DFT results

Q: What does ωB97M-V//ωB97X-D3(BJ) give for the gas-phase dissociation Mo(EtCp)2H⁺ → Mo(EtCp)H + EtCp⁺ (remark: not checked against measurements; a ground state's spin is unsure)?
A: The ΔE of dissociation at 0 K is 7.10 eV.

Q: What does ωB97M-V//ωB97X-D3(BJ) give for the gas-phase dissociation ZnMe(SH)⁺ → ZnMe + SH⁺ (remark: not checked against measurements)?
A: The ΔE of dissociation at 0 K is 4.78 eV.

Q: What does ωB97M-V//ωB97X-D3(BJ) give for the gas-phase reaction Ir(SiH₃)(CO)⁻ → Ir(SiH₃)⁻ + CO (remark: not checked against measurements; includes a large, rough spin-orbit shift)?
A: The ΔE of dissociation at 0 K is 2.59 eV.

Task: estimate the ωB97M-V//ωB97X-D3(BJ) result for Cl⁺ elimination from IrCl(PF₃)⁺ in vacuum to yield Ir(PF₃) (remark: not checked against measurements).
Answer: ΔE of dissociation at 0 K 7.59 eV

Q: What does ωB97M-V//ωB97X-D3(BJ) give for the gas-phase dissociation SnMe3Cl⁺ → SnMe3 + Cl⁺ (remark: not checked against measurements)?
A: The ΔE of dissociation at 0 K is 8.11 eV.

Task: estimate the ωB97M-V//ωB97X-D3(BJ) result for the gas-phase dissociation Ni(EtCp)(OH)⁻ → Ni(OH)⁻ + EtCp (remark: not checked against measurements; the double hybrid and the other functionals disagree; a ground state's spin is unsure).
Answer: ΔE of dissociation at 0 K 3.45 eV

Q: What does ωB97M-V//ωB97X-D3(BJ) give for the breakup of the free negative ion GaHCl⁻ into GaCl and H⁻ fragments (remark: not checked against measurements)?
A: The ΔE of dissociation at 0 K is 2.14 eV.

Q: What does ωB97M-V//ωB97X-D3(BJ) give for the gas-phase dissociation HfEt(NMe2)2⁺ (rearranged) → HfEt(NMe2)⁺ (rearranged) + NMe2 (remark: not checked against measurements)?
A: The ΔE of dissociation at 0 K is 4.42 eV.

Q: What does ωB97M-V//ωB97X-D3(BJ) give for the gas-phase reaction AlCl₂(NSi₂H₆)⁻ → AlCl₂⁻ + NSi₂H₆ (remark: not checked against measurements)?
A: The ΔE of dissociation at 0 K is 3.49 eV.

Q: What does ωB97M-V//ωB97X-D3(BJ) give for the gas-phase dissociation Zr(NH2)2(NMe2)⁺ → Zr(NH2)2 + NMe2⁺ (remark: not checked against measurements; a ground state's spin is unsure; spin-contaminated; the ion is taken intact, though it has a lower isomer)?
A: The ΔE of dissociation at 0 K is 7.27 eV.

Task: estimate the ωB97M-V//ωB97X-D3(BJ) result for the gas-phase dissociation FeCpCl(CO)⁻ → FeCl(CO) + Cp⁻ (remark: not checked against measurements; a ground state's spin is unsure).
Answer: ΔE of dissociation at 0 K 2.47 eV

Q: What does ωB97M-V//ωB97X-D3(BJ) give for the gas-phase unimolecular decomposition of the TiCl₂(OH)₂ cation to the TiCl₂(OH) cation and neutral OH (remark: not checked against measurements)?
A: The ΔE of dissociation at 0 K is 2.34 eV.

Task: estimate the ωB97M-V//ωB97X-D3(BJ) result for the gas-phase dissociation Ga(O)H⁻ → GaH + O⁻ (remark: not checked against measurements).
Answer: ΔE of dissociation at 0 K 3.43 eV

Q: What does ωB97M-V//ωB97X-D3(BJ) give for the gas-phase dissociation WO2H⁻ → WO2⁻ + H (remark: not checked against measurements; a ground state's spin is unsure; spin-contaminated)?
A: The ΔE of dissociation at 0 K is 3.34 eV.

Q: What does ωB97M-V//ωB97X-D3(BJ) give for F⁺ elimination from ZrF₃Cl⁺ in vacuum to yield ZrF₂Cl (remark: not checked against measurements)?
A: The ΔE of dissociation at 0 K is 12.19 eV.

Q: What does ωB97M-V//ωB97X-D3(BJ) give for the gas-phase dissociation Ir(allyl)(CO)⁻ → Ir(CO)⁻ + allyl (remark: not checked against measurements; unsure, as CCSD(T) disagrees)?
A: The ΔE of dissociation at 0 K is 3.13 eV.

Q: What does ωB97M-V//ωB97X-D3(BJ) give for the gas-phase dissociation NHMe⁻ → CH3 + NH⁻ (parent molecule: methylaminyl radical) (remark: not checked against measurements)?
A: The ΔE of dissociation at 0 K is 3.43 eV.

Q: What does ωB97M-V//ωB97X-D3(BJ) give for the fragmentation of gaseous TiOBr⁺ to TiO⁺ and a neutral Br atom (remark: not checked against measurements; unsure, as CCSD(T) disagrees)?
A: The ΔE of dissociation at 0 K is 2.63 eV.

Q: What does ωB97M-V//ωB97X-D3(BJ) give for Sc(OH)⁻ formation by gas-phase elimination of atomic O from ScO(OH)⁻ (remark: not checked against measurements)?
A: The ΔE of dissociation at 0 K is 6.94 eV.

Task: estimate the ωB97M-V//ωB97X-D3(BJ) result for the gas-phase dissociation PdBr⁻ → Pd⁻ + Br (remark: not checked against measurements; includes a large, rough spin-orbit shift).
Answer: ΔE of dissociation at 0 K 4.13 eV

Task: estimate the ωB97M-V//ωB97X-D3(BJ) result for F⁺ elimination from SnH₂F₂⁺ in vacuum to yield SnH₂F (remark: not checked against measurements).
Answer: ΔE of dissociation at 0 K 10.71 eV

Task: estimate the ωB97M-V//ωB97X-D3(BJ) result for the fragmentation of gaseous GaHFCl⁺ to GaFCl⁺ and a neutral H atom (remark: not checked against measurements).
Answer: ΔE of dissociation at 0 K 0.50 eV

Q: What does ωB97M-V//ωB97X-D3(BJ) give for the gas-phase dissociation MoCpF⁻ → MoCp + F⁻ (remark: not checked against measurements)?
A: The ΔE of dissociation at 0 K is 3.70 eV.

Q: What does ωB97M-V//ωB97X-D3(BJ) give for O⁺ elimination from OsO₄⁺ in vacuum to yield OsO₃ (remark: not checked against measurements; the double hybrid and the other functionals disagree)?
A: The ΔE of dissociation at 0 K is 5.45 eV.

Task: estimate the ωB97M-V//ωB97X-D3(BJ) result for the gas-phase dissociation TiCp2Me⁻ → TiCpMe⁻ + Cp (remark: not checked against measurements; a ground state's spin is unsure).
Answer: ΔE of dissociation at 0 K 4.14 eV

Task: estimate the ωB97M-V//ωB97X-D3(BJ) result for F⁺ elimination from CH₂FCHF₂⁺ in vacuum to yield CH₂FCHF (parent molecule: 1,1,2-trifluoroethane) (remark: not checked against measurements).
Answer: ΔE of dissociation at 0 K 11.13 eV

Task: estimate the ωB97M-V//ωB97X-D3(BJ) result for the gas-phase dissociation Mo(NtBu)Br⁺ → Mo(NtBu)⁺ + Br (remark: not checked against measurements).
Answer: ΔE of dissociation at 0 K 3.04 eV

Task: estimate the ωB97M-V//ωB97X-D3(BJ) result for the gas-phase dissociation Ru(allyl)I(CO)3⁺ → Ru(allyl)I(CO)2 + CO⁺ (remark: not checked against measurements).
Answer: ΔE of dissociation at 0 K 7.63 eV

Q: What does ωB97M-V//ωB97X-D3(BJ) give for the gas-phase dissociation AlMe(NH2)2⁺ → Al(NH2)2 + CH3⁺ (remark: not checked against measurements)?
A: The ΔE of dissociation at 0 K is 4.55 eV.

Task: estimate the ωB97M-V//ωB97X-D3(BJ) result for the breakup of the free negative ion AsF₄⁻ into AsF₃ and F⁻ fragments (remark: not checked against measurements).
Answer: ΔE of dissociation at 0 K 2.52 eV

Q: What does ωB97M-V//ωB97X-D3(BJ) give for the gas-phase dissociation Ta(NMe2)2⁺ → Ta(NMe2)⁺ + NMe2 (remark: not checked against measurements; a ground state's spin is unsure; spin-contaminated)?
A: The ΔE of dissociation at 0 K is 4.76 eV.

Q: What does ωB97M-V//ωB97X-D3(BJ) give for the gas-phase dissociation Ti(NH2)(NMe2)2⁺ → Ti(NH2)(NMe2)⁺ + NMe2 (remark: not checked against measurements)?
A: The ΔE of dissociation at 0 K is 3.58 eV.